Calculated properties

Compound, Space group, System, Method, Remark, E_f [eV]
In4P3As, P-4m2, "neutral As vacancy, 32-atom cell, from the pure elements", SevenNet-l3i5+D3(BJ) (machine-learned potential), -, 2.1
Ag4GeSb3Te8, R-3m, "neutral germanium on the tellurium site (next to 3 Ag and 3 Sb), 32-atom simulation cell, with respect to the elemental phases", HSE06 hybrid DFT, doubtful: it includes the strain energy of another functional's geometry, 1.3
NiAg8, I4/mmm, "neutral H interstitial, 27-atom cell, from the pure elements", r2SCAN meta-GGA, -, 0.2
Hf4FeZn3, P4/mmm, "neutral hafnium vacancy (14-fold site), 32-atom simulation cell, with respect to the elemental phases", MACE-MPA-0 (machine-learned potential), -, 2.1
CrCo2Zn2, I4/mmm, "neutral Zn vacancy, 25-atom cell, from the pure elements", DFT (PBEsol), -, 1.3
Cd3Se2Te, I-4m2, "neutral cadmium self-interstitial, 30-atom simulation cell, with respect to the elemental phases", r2SCAN+D4, -, 2.3
LaAuO3, P21/m, "neutral interstitial copper, 30-atom simulation cell, with respect to the elemental phases", r2SCAN meta-GGA, -, 1.9
Al6As5Sb, C222, "neutral Al interstitial, 24-atom cell, from the pure elements", HSE06 hybrid DFT, doubtful: it includes the strain energy of another functional's geometry, 3.5
TaNb2P3, Cm, "neutral interstitial hydrogen, 48-atom simulation cell, with respect to the elemental phases", N12, doubtful: it includes the strain energy of another functional's geometry, -0.1
Hf12TiAl3, P4/mmm, "neutral hafnium vacancy (site 5 of 5), 32-atom simulation cell, with respect to the elemental phases", PET-MAD-S 1.6 (machine-learned potential), -, 2.3
RhCu4, I4/m, "neutral interstitial oxygen, 30-site supercell, μ_Rh at the Rh-rich limit", BEEF-vdW, doubtful: it includes the strain energy of another functional's geometry, 1.1
HfZrMoRh, F-43m, "neutral zirconium vacancy, 32-atom simulation cell, with respect to the elemental phases", HSE06 hybrid DFT, doubtful: it includes the strain energy of another functional's geometry, 5.5
ZnGa3Al12, P4/mmm, "neutral gallium vacancy (site 2 of 2), 32-atom simulation cell, with respect to the elemental phases", r2SCAN+SOC, doubtful, 0.4
RbNaPtAs2, C2/c, "neutral interstitial lithium, 30-atom simulation cell, with respect to the elemental phases", vdW-DF, doubtful: it includes the strain energy of another functional's geometry, 0.7
SrPt2GaGe, P4/nmm, "neutral strontium vacancy, 30-atom simulation cell, with respect to the elemental phases", PET-OMat-S (machine-learned potential), -, 3.0
Ta3Ir5, Cmmm, "neutral iridium vacancy (site 1 of 3), 32-site supercell, μ_Ir at the Ir-rich limit", SevenNet-0 (machine-learned potential), -, 2.0